The vacancy–Si complex (V_O–Si_La) in hexagonal La₂O₃ in P3̄m1 (charge +3, at a 4-fold site of O, 6-fold site of O and a 4-fold site of O, C1 symmetry, local vibrational mode: the 3rd highest of 4, mainly a stretch of O-Si) was studied in RPBE at r2SCAN's lattice (remark: its lab check passed, but had no case like this), where its harmonic vibrational frequency equals 758 cm^-1. The band of the torsion of NH2 bonded to Hf (mixed with the wag of NH2 bonded to Hf; rock of NH2 bonded to Hf; one mode per cell) at the reacting site after the step N-Hf(NH2)(NEtMe)2* + NH3 → N-Hf(NH2)2(NEtMe)* + HNEtMe (earlier: Hf(NEtMe)4 binds at N-H and loses NEtMe as HNEtMe, then NH3 replaces the grafted group's NEtMe with NH2, releasing HNEtMe) on β-Si3N4(0001) with 6.0 NH2 and 6.0 NH per nm² (1.5 nm² cell) was studied in r2SCAN+rVV10 (remark: such values missed their lab check in r2SCAN+rVV10; the product may have lower forms; less sure, as it couples to atoms that were held), where its harmonic frequency equals 448 cm^-1 and its harmonic frequency with H replaced by D equals 328 cm^-1. Within r2SCAN+rVV10, a gain peak (mostly the antisymmetric O-C stretch of CH bonded to two O) in the infrared difference spectrum (after less before, reacting groups only, field normal to the surface, 20 cm-1 line width) of the step O-Ru(C5H5)* + HCOOH → O-Ru(O2CH)* + CpH (earlier: RuCp2 binds at O-H and loses Cp as CpH) on hydroxylated α-cristobalite SiO₂(101) (single silanols, 4.9 OH/nm²) (cell area 1.6 nm²) (remark: such values missed their lab check in r2SCAN+rVV10; the product may have lower forms) is found to have a harmonic frequency of 1540 cm^-1. Within PBEsol at r2SCAN's lattice, the N–Mg complex (N_O–Mg_Hf) in HfO₂ in Pca2₁ (charge +3, at a 3-fold site of O, C1 symmetry, local vibrational mode: the 3rd highest of 3) (remark: its lab check passed, but had no case like this) is found to have a harmonic vibrational frequency of 835 cm^-1. The band of the Al-O stretch of OH bonded to Al (2 modes per cell) at the reacting site after the step O-H* + MoO2Cl2 → O-MoO2Cl* + HCl on AlN(101̄0) passivated with one OH group on every outermost Al and one H atom on every outermost N (cell area 0.9 nm²) was studied in rev-vdW-DF2 (remark: the product may have lower forms), where its ω_harm (intensity-weighted mean) equals 752 cm^-1. Within r2SCAN+rVV10, a loss peak (mostly the symmetric C-H stretch of CH3 bonded to N) in the infrared difference spectrum (after less before, reacting groups only, field normal to the surface, 20 cm-1 line width) of the step O-H* + O-SiMe2(NMe2)* → (O)2SiMe2* + HNMe2 (earlier: SiMe2(NMe2)2 binds at O-H and loses NMe2 as HNMe2) on hydroxylated α-Al2O3(0001), with 15.3 bridging OH per nm² (1.4 nm² cell) (remark: such values missed their lab check in r2SCAN+rVV10; the product may have lower forms) is found to have a harmonic frequency of 2941 cm^-1. Within r2SCAN+rVV10, the band of the antisymmetric C-H stretch of CH3 bonded to Si (6 modes per cell) at the reacting site after the step SiMe3(NMe2) → SiMe3* + NMe2* on bare p(2x2) Ge(100) slab with buckled Ge–Ge dimers (cell area 1.3 nm²) (remark: the product may have lower forms) is found to have an ω_harm (intensity-weighted mean) of 3088 cm^-1, an anharmonicity-corrected wavenumber (Morse model) of 2959 cm^-1 and a harmonic frequency with H replaced by D of 2284 cm^-1. P on Si's site next to S on C's site in 4H-SiC in P63mc (4H polytype, charge +1, Cs symmetry, local vibrational mode: the 3rd highest of 3, mostly of atoms other than the defect's P, in a phonon gap) was studied in HSE06 at r2SCAN's lattice (remark: its lab check passed, but had no case like this), where its harmonic vibrational frequency equals 692 cm^-1. Within DFT-r2SCAN, N on As's site next to O on As's site in zinc-blende GaAs in F-43m (charge +1, Cs symmetry, local vibrational mode: the 3rd highest of 6, shared by the defect's N and O) is found to have a harmonic vibrational frequency of 412 cm^-1, a harmonic mode frequency ω (64-site supercell, Brillouin zone sampled at one point) of 415 cm^-1, a harmonic vibrational frequency with the defect's ¹⁴N replaced by ¹⁵N of 410 cm^-1 and a harmonic wavenumber after ¹⁶O → ¹⁸O isotopic substitution of the defect's oxygen of 407 cm^-1. The band of the antisymmetric deformation of CH3 bonded to Pt (6 modes per cell) at the reacting site after the step Pt(MeCp)Me3 → C9H15Pt* + H* (Pt(MeCp)Me3 dissociates at a C-H bond of the ring's methyl) on bare Ru(0001) (1.0 nm² cell) was studied in r2SCAN+rVV10 (remark: such values missed their lab check in r2SCAN+rVV10; the product may have lower forms), where its ω_harm (intensity-weighted mean) equals 1444 cm^-1 and its harmonic frequency with H replaced by D equals 1049 cm^-1. The band of the bend of SiH bonded to C and two Si (mixed with the antisymmetric Si-C stretch of C bonded to four Si; skeletal bend at C bonded to four Si; the lower in wavenumber of 2 such; one mode per cell) at the reacting site after the step SiH2Cl2(g) → SiHCl2* + H* (at the two atoms of one dimer (bare Si and bare C)) on Si(001)-2×1 surface without adsorbates (cell area 2.4 nm²) was studied in rev-vdW-DF2 (remark: the product may have lower forms; less sure, as it couples to atoms that were held), where its harmonic frequency equals 580 cm^-1. The Y–C complex (Y_Hf–C_O) in HfZrO₄ in Pc (polar orthorhombic phase, Hf and Zr in alternate (001) planes, charge -1, at a 4-fold site of O, C1 symmetry, local vibrational mode: the only one, an asymmetric Zr-C-Hf stretch) was studied in HSE06 at r2SCAN's lattice (remark: its lab check passed, but had no case like this), where its harmonic vibrational frequency equals 852 cm^-1. Within DFT-PBEsol, the band of the antisymmetric deformation of CH3 bonded to Si (6 modes per cell) at the reacting site before the step Cl* + SiMe3* → SiMe3Cl (earlier: SiMe3Cl dissociates at its bond to Cl) on pristine Ir(111) (cell area 1.0 nm²) (remark: such values missed their lab check in r2SCAN+rVV10) is found to have an ω_harm (intensity-weighted mean) of 1360 cm^-1. Be on Ga's site next to F on N's site in wurtzite GaN in P63mc (charge +1, Cs symmetry, local vibrational mode: the 2nd highest of 5) was studied in DFT-r2SCAN (remark: may lie within the host's longitudinal optical band), where its harmonic vibrational frequency equals 781 cm^-1. An O atom occupying a Sb lattice site in zinc-blende GaSb (charge +1, C3v symmetry, local vibrational mode: the 3rd highest of 3, in a phonon gap) was studied in PBEsol at r2SCAN's lattice (remark: its lab check passed, but had no case like this), where its harmonic mode frequency ω (64-site supercell, Brillouin zone sampled at one point) equals 170 cm^-1. Within HSE06 at r2SCAN's lattice, the vacancy–Si complex (V_Zn–Si_Zn) in wurtzite ZnO (charge 0, C1 symmetry, local vibrational mode: the 2nd highest of 5 found about its light atoms, mainly a stretch of O-Si) (remark: its lab check passed, but had no case like this; further local modes may be missing) is found to have a harmonic vibrational frequency of 830 cm^-1. Within r2SCAN+rVV10, the band of the symmetric N-C stretch of CH3 bonded to N (one mode per cell) at the reacting site after the step SiMe3(NMe2) → SiMe3* + NMe2* on pristine Cu(111) (cell area 0.9 nm²) (remark: such values missed their lab check in r2SCAN+rVV10; the product may have lower forms) is found to have a harmonic frequency of 920 cm^-1 and a harmonic frequency with H replaced by D of 809 cm^-1. The band of the bend of OH bonded to two Zn (the higher in wavenumber of 2 such; one mode per cell) at the reacting site after the step O-H* + MoO2Cl2 → O-MoO2Cl* + HCl on OH-terminated amorphous InGaZnO₄ (6.9 OH nm⁻²) (cell area 1.2 nm²) was studied in DFT-PBEsol (remark: such values missed their lab check in r2SCAN+rVV10; one small patch, and a learned potential made the glass; the product may have lower forms), where its harmonic frequency equals 802 cm^-1. The P–B complex (P_Si–B_Ge) in zinc-blende SiGe in F4̄3m (an ordered alloy, charge 0, C3v symmetry, local vibrational mode: the highest of 5, 2-fold degenerate) was studied in PBEsol at r2SCAN's lattice, where its harmonic mode frequency ω (64-site supercell, Brillouin zone sampled at one point) equals 591 cm^-1. Within HSE06 at r2SCAN's lattice, the H–Hf complex (Hᵢ–Hf_Al) in rhombohedral LaAlO₃ (charge 0, C1 symmetry, local vibrational mode: the 2nd highest of 3 found about its light atoms) is found to have a harmonic vibrational frequency of 1450 cm^-1. Within rev-vdW-DF2, the band of the C-H stretch of CH3 bonded to three Mo (the 3rd highest in wavenumber of 3 such; one mode per cell) at the reacting site after the step InMe3 → InMe2* + Me* on pristine Mo(110) (cell area 1.1 nm²) (remark: such values missed their lab check in r2SCAN+rVV10; the product may have lower forms) is found to have a harmonic frequency of 2587 cm^-1. Within r2SCAN+rVV10, the band of the Sn-Cl stretch of Cl bonded to Sn (one mode per cell) at the reacting site after the step MoO2Cl2 → MoO2Cl* + Cl* on bare rutile SnO2(110) (1.3 nm² cell) (remark: such values missed their lab check in r2SCAN+rVV10; the product may have lower forms; less sure, as it couples to atoms that were held) is found to have a harmonic frequency of 353 cm^-1. The Si–C complex (Si_B–C_As) in cubic BAs in F4̄3m (charge 0, C3v symmetry, local vibrational mode: the 3rd highest of 9, mostly of atoms other than the defect's C and Si, 2-fold degenerate, in a phonon gap) was studied in HSE06 at r2SCAN's lattice (remark: its lab check passed, but had no case like this), where its harmonic mode frequency ω (64-site supercell, Brillouin zone sampled at one point) equals 602 cm^-1. Within DFT-r2SCAN, Ti on Zr's site next to interstitial O in monoclinic ZrO2 in P21/c (charge +1, C1 symmetry, local vibrational mode: the only one, mainly a stretch of O-O) (remark: its lab check passed, but had no case like this) is found to have a harmonic vibrational frequency of 987 cm^-1, a harmonic wavenumber after ¹⁶O → ¹⁸O isotopic substitution of the defect's oxygen of 961 cm^-1 and a harmonic vibrational frequency with one ¹⁶O atom 1.38 Å from the defect's O replaced by ¹⁸O of 958 cm^-1.